Computed values

Ta on Ga's site in CuAu-I ordered InGaAs2 (P-4m2) (In and Ga in alternate (001) planes (the real alloy is mostly random), charge +2, atom: In with 4 As at 2.61 to 2.70 Å, 4.2 Å from the defect) was studied in HSE06 ΔSCF on r2SCAN geometries (remark: such values missed their lab check, which had only other elements; one k-point can split like atoms by about 0.3 eV), where its In 3d core-level shift relative to the perfect crystal equals 0.50 eV. a three-N-backbonded Ga dangling bond plus OH near the interface between Si3N4 and the polar faces of Al0.25Ga0.75N (cation-polar (0001) Al0.25Ga0.75N/Si3N4 interface #1, site 0.6 Å into Al0.25Ga0.75N) was studied in r2SCAN (remark: one site in one model; a metastable level in HSE06; the glass itself may hold the carrier; a lower structure may be missing; the passivant also bonds to other atoms; the carrier is trapped on other atoms nearby; its depth differs with its charge; the same calculation in HSE06 missed its lab check), where its energy of the +1/0 transition level relative to the valence-band edge of Al0.25Ga0.75N equals 0.39 eV. the aqueous cleavage of the Si-O bond of Si(OH)2F-OSiH3 (a cluster model of SiO2) by HF2⁻ (1 further explicit water, etchant at 1 mol/L, associative path) was studied in ωB97M-V/SMD//B3LYP-D4 (remark: this method missed its lab check; with so few waters the barrier may be far off), where its largest free energy barrier at 25 °C measured from the reactants or any preceding minimum equals 31.7 kJ/mol, its log₁₀(k_TST/s⁻¹) per bond (25 °C, [etchant] = 1 M) equals 7.2 and its log10 of the dilute-limit bimolecular TST rate constant per bond in M⁻¹ s⁻¹ at 25 °C equals 7.2. Within r2SCAN with semicore states, a Zn atom (bonded to 4 O at 1.91 to 2.07 Å) in amorphous ternary oxide containing gallium and zinc in a mole ratio of 1 to 2 (pristine, quenched model 4) (remark: such values missed their lab check; a learned potential made the glass) is found to have a ⁶⁷Zn quadrupolar coupling constant C_Q of 32.5 MHz. Within PBEsol on rescaled r2SCAN geometries, (100) cleavage through a layer of substitutional La on Mo sites in molybdenum (#229) (lanthanum sheet concentration 2.52/nm², equivalent to 1 in every 4 primitive planar cells, neutral supercell, split at an interlayer distance of 1.58 Å) (remark: not checked against measurements; may be of another magnetic state) is found to have a relaxed cleavage energy (sum over both faces) of 5.06 J/m^2. the elementary step Al(N(CH3)2)F2* → F* + Al(N(CH3)2)F* on the Al termination of Ni2Al3(10-11) was studied in rev-vdW-DF2, where its transition-state Al–F bond length for the bond being broken equals 3.19 Å, its TS imaginary mode frequency with a frozen slab (absolute value) equals 42 cm^-1, its net adsorbate charge at the transition state from Bader analysis equals -1.60 e and its ZPE correction to the forward barrier equals -0.02 eV. the gas-phase dissociative electron attachment e⁻ + HiPr-fmd → (CH3)2CHNHCHNC(CH3)2⁻ + H (parent molecule: N,N'-diisopropylformamidine) was studied in CCSD(T)//ωB97X-D3(BJ) (remark: not checked against measurements), where its E_th (thermochemical, 0 K) equals 3.55 eV. Within ωB97X-D3(BJ), the reactant complex of the gas-phase protolysis MoCl4 + CH3SH → Mo(CH3S)Cl3 + HCl (triplet) is found to have a distance between the Mo and Cl atoms whose bond is broken in the reaction of 2.25 Å, a molybdenum-chlorine bond order from Mayer analysis for the bond that the reaction breaks of 1.05, a distance between the H and S atoms whose bond is broken in the reaction of 1.34 Å, a hydrogen-sulfur bond order from Mayer analysis for the bond that the reaction breaks of 0.94, a d(Mo–S) for the bond formed by the reaction of 2.57 Å and a Mayer bond order of the Mo–S bond formed in the reaction of 0.54. Al on Ga's site next to interstitial O in InGaZnO4 (P2/m) (with its cations ordered, net spin 1 μB at charge -1 and 0 μB at charge -2, in a metastable form at charge -2) was studied in HISS (remark: one charge is never the lowest (negative U); the pair isn't bound at some charges; such values missed their lab check), where its Franck-Condon photoionization energy for electron release from charge -2 equals 2.71 eV and its E_em for hole capture at q = -2 (vertical, if radiative) equals 1.34 eV. Within rev-vdW-DF2, adsorbed SiH3 on the Si-terminated tetragonal-phase WSi2(112) slab with a preadsorbed CH3 coverage of 4.8 nm⁻² (1.24 nm² surface supercell) (remark: this method missed its lab check on clean surfaces) is found to have a formation energy w.r.t. SiH4(g) + H2(g) of -0.10 eV. Within ωB97M-V//r2SCAN+rVV10, the reaction AlBr3* → Al vacancy + AlBr3(g) at a top Al atom (originally bonded to 6 F) on six-coordinate site of α-AlF3(01-12) (surface unit cell of 1.92 nm²) (remark: not checked against measurements; a state may be metastable) is found to have a desorption energy (E_des) of the etch product of 3.25 eV. An O atom (bonded to 1 In and 3 Zn; 2.56 Å from the defect) at interstitial H (charge -1; as H on metal; nearest metals Zn at 2.0 Å, In at 2.0 Å, Zn at 2.0 Å, Zn at 2.3 Å and Zn at 3.1 Å) in amorphous ternary oxide containing indium and zinc in a mole ratio of 2 to 1 was studied in r2SCAN (remark: not checked against measurements; a learned potential made the glass; it may ionize in a larger cell; usually not the lowest form at this charge; without the cell's charged background, about 0.2 eV higher per unit of positive charge; with the core hole its sign may differ), where its initial-state O 1s binding energy relative to the average for oxygen in the defect-free film equals -0.18 eV and its initial-state ΔBE(O 1s) vs. the same atom without the defect equals -0.09 eV. The calcium-zirconium pair (Ca_Al–Zr_Al) in α-aluminum oxide (#167) (charge +1, spin 1/2, about C1 symmetry, nucleus: O with 4 Al at 1.87 to 2.19 Å and 1 O at 2.12 Å, with the most spin) was studied in r2SCAN on HSE06 geometries (remark: in a test radical the isotropic part was over 25% off the all-electron value), where its ¹⁷O hyperfine coupling (A_xx + A_yy + A_zz)/3 equals -78.4 MHz and its ¹⁷O anisotropic HFCC A_aniso (A∥ = A_iso + 2A_aniso) equals -74.0 MHz. the C_Te/V_Te complex (vacancy on the opposite side of the layer) in free-standing monolayer 2H-MoTe2 was studied in HSE06 (remark: may be a broken-symmetry spin state; such sites, shapes and spins missed their lab check), where its total spin moment, charge state -1 equals 1 μ_B and its total spin moment, charge state -2 equals 2 μ_B. The beryllium-carbon pair (Be_Al–C_N) in w-aluminum nitride (charge +1, spin 1/2, about Cs symmetry, nucleus: N with 4 Al at 1.85 to 1.91 Å, 3.16 Å from the atom with the most spin, mean of 2 alike) was studied in PBEsol on HSE06 geometries (remark: this charge is never the stable one), where its isotropic part of the nitrogen-14 hyperfine tensor equals 5.08 MHz, its dipolar hyperfine coupling T of ¹⁴N (A∥ = A_iso + 2T) equals 2.20 MHz, its ¹⁴N nuclear quadrupole coupling constant equals -0.36 MHz and its N↑ − N↓ in the atom's Voronoi cell equals 0.042 electrons. the reactant complex of the gas-phase abstraction Rh(acac)(cod) + CH3 → Rh(cyclo[CH2CH2CHCHCH2CHCHCH])(acac) + CH4 (doublet; acac: acetylacetonate, cod: 1,5-cyclooctadiene) was studied in PBE0-D3(BJ)//ωB97X-D3(BJ) (remark: not checked against measurements), where its relative enthalpy at 298 K (vs. separated reactants) equals -38.4 kJ/mol.